## SnSb$_2$Te$_4$ (R$\bar{3}$m, rhombohedral), tungsten-for-antimony substitution, 1 in 8
PBEsol results
total spin moment per cell: 3 μ_B
highest spin magnetic moment among all atomic sites: 2.359 μ_B

## CuInAl$_4$O$_8$ (F$\bar{4}$3m, cubic), neutral copper-on-indium antisite defect, 56-atom cell
PBEsol results
total spin moment per cell: 2 μ_B
highest spin magnetic moment among all atomic sites: 0.377 μ_B